Computed values

| compound | case | functional | remark | result |
|---|---|---|---|---|
| amorphous Ga-Zn-O with Ga:Zn = 5:1 | Ga atom (bonded to 4 O at 1.83 to 1.87 Å) (the 3rd highest in coupling of 3 such), pristine structure from quench run 4 | DFT-r2SCAN | such values missed their lab check; a learned potential made the glass | ⁷¹Ga NMR quadrupolar coupling parameter C_Q -17.1 MHz; asymmetry parameter of the nuclear quadrupole interaction 0.84 |
| non-crystalline In–Ga–Zn oxide with [In]:[Ga]:[Zn] = 2:3:1 | Ga atom (bonded to 4 O; to 5 O without the defect; 3.83 Å from the defect) at an O vacancy (charge +2; the missing O was bonded to 1 In, 1 Ga and 1 Zn; nearest metals Zn at 1.7 Å, Ga at 1.9 Å, In at 2.3 Å, Ga at 3.5 Å and Ga at 3.8 Å) | HSE06 on r2SCAN geometries | such values missed their lab check; a learned potential made the glass | ⁷¹Ga NMR quadrupolar coupling parameter C_Q 23.4 MHz |